Simulation summary

* diamond cubic Si in Fd-3m, Ga on Si's site next to interstitial Co, charge 0, spin 1, about C3v symmetry, nucleus: Si with 4 Si at 2.35 to 2.36 Å, 4.52 Å from the atom with the most spin, mean of 3 alike: DD-PBE0 on HSE06 geometries (remark: the isotropic part lacks core polarization) ²⁹Si Fermi contact term -4.06 MHz, anisotropic ²⁹Si hyperfine constant b (A∥ = a + 2b) -0.60 MHz
* ferroelectric orthorhombic HfO₂, C_O-v_O pair, charge +1, spin 1/2, on the O site with 4 Hf at a mean 2.18 Å and the O site with 4 Hf at a mean 2.18 Å, about C1 symmetry, nucleus: Hf with 6 O at 1.99 to 2.84 Å and 1 C at 2.15 Å, 2.15 Å from the atom with the most spin: HSE06 (remark: this charge is never the stable one; the electron may be partly the host's own; the isotropic part lacks core polarization) ¹⁷⁷Hf HFC principal value Aii (lowest in magnitude) -13.2 MHz, ¹⁷⁷Hf A-tensor eigenvalue of intermediate magnitude -14.4 MHz, ¹⁷⁷Hf HFC principal value Aii (greatest in magnitude) -15.9 MHz